[ωB97X-D3(BJ)] entrance-channel complex of the gas-phase Ni(C₂H₅)Cl + Zn(C₂H₅)₂ → Ni(C₂H₅)₂ + Zn(C₂H₅)Cl exchange reaction, S = 0: Zn–Cl distance (bond formed in the reaction) = 2.56 Å, MBO of the Zn–Cl bond that forms in the reaction = 0.31
[ωB97X-D3(BJ)] entrance-channel complex of the gas-phase ZnCl₂ + SiH(CH₃)₃ → ZnHCl + SiCl(CH₃)₃ exchange reaction, S = 0: r(Zn–Cl) of the scissile bond = 2.13 Å, Mayer bond order of the Zn–Cl bond broken in the reaction = 1.01, r(Si–H) of the scissile bond = 1.53 Å, Mayer bond order of the Si–H bond broken in the reaction = 0.71, Zn–H distance (bond formed in the reaction) = 1.90 Å, MBO of the Zn–H bond that forms in the reaction = 0.23
[ωB97X-D3(BJ)] entrance-channel complex of the gas-phase Ta(CH₃)₃Cl₂ + Zn(C₂H₅)₂ → Ta(C₂H₅)(CH₃)₃Cl + Zn(C₂H₅)Cl exchange reaction, S = 0: Zn–Cl distance (bond formed in the reaction) = 4.28 Å, MBO of the Zn–Cl bond that forms in the reaction = 0.00